DFT results

PBEsol predicts that CaAg3Si2 [No. 65] has an isotropic aggregate VP of 4.668 km s⁻¹, a vt (polycrystal) of 2.455 km s⁻¹ and a θD from elastic constants of 310.6 K.
PET-MAD-S 1.6 (machine-learned potential) gives Pb3Ge2S3Se2 [R3m] (remark: without LO-TO splitting) a highest-frequency Γ mode without LO–TO splitting of 253 cm-1.
LDA gives ordered CaSe0.125S0.125Te0.75 [No. 25] a calculated E_gap of 2.02 eV.
PET-MAD-S 1.6 (machine-learned potential) gives BaSrAg [No. 107] a bulk elastic modulus of 19 GPa.